At the SOGGA level, KLiZnTe2 (I-4m2) shows a lowest optical phonon at the zone centre (negative if imaginary) of 71.71 cm⁻¹, a mean electronic relative permittivity of 6.488 and a long-wavelength refractive index (mean over directions) of 2.547. According to PBEsol, Ba2MgIn3 (Cm) (at 0.5 GPa) has a lowest optical phonon at the zone centre (negative if imaginary) of 58.84 cm⁻¹. According to PET-MAD-S 1.6 (machine-learned potential), Nb4AsP3 (Pmm2) has a lowest optical phonon at the zone centre (negative if imaginary) of 81.89 cm⁻¹. At the r²SCAN level, Al5As4Sb (I-4m2) (+0.5% uniaxial strain along [001]) shows a lowest optical phonon at the zone centre (negative if imaginary) of 64.86 cm⁻¹, a mean lattice thermal conductivity at 300 K of 47.89 W/(m K), a lattice thermal conductivity across the c axis at 300 K of 56.94 W/(m K) and a mean lattice thermal conductivity at 300 K with a single isotope of each element of 48.42 W/(m K).